{"compound": "Al2GaScN4", "space_group": "#111", "method": "LDA", "enthalpy of formation [eV atom⁻¹]": -1.51}